DFT results

| crystal | symmetry | system | method | result |
|---|---|---|---|---|
| In6PAs5 | P2 | point defect Te_As (site 3 of 3), 1 of 10 replaced | DFT-LDA | theoretical gap between filled and empty levels 0.000 eV |
| tungsten molybdenum silicide WMo2Si6 | C222 | (001) surface plane, t_film = 6.6 Å | r2SCAN meta-GGA | surface energy 2.10 J/m2 |